Calculated properties

a free-standing (100) film of 5 cation layers cut from tetragonal (P42/nmc) Hf0.5Zr0.5O2, indexed on a 3.6 × 3.6 × 5.2 Å cell, Hf and Zr in alternate planes, bare
functional: r²SCAN+rVV10
remark: not checked against measurements
distance between cation planes 1 and 2, counting inward from the surface (average of top and bottom faces): 1.349 angstrom
distance between cation planes 2 and 3, counting inward from the surface (average of top and bottom faces): 2.003 angstrom

freestanding ZrO₂ membrane with (110) faces and 6 cation layers, derived from the tetragonal P42/nmc polymorph, indexed on a 3.6 × 3.6 × 5.2 Å cell, 1×2 cell, bare, held to its symmetry
functional: r²SCAN+rVV10
remark: not checked against measurements; keeps its phase only while its symmetry is held
distance between cation planes 1 and 2, counting inward from the surface (average of top and bottom faces): 2.456 angstrom
distance between cation planes 2 and 3, counting inward from the surface (average of top and bottom faces): 2.598 angstrom
distance between cation planes 3 and 4, counting inward from the surface (average of top and bottom faces): 2.541 angstrom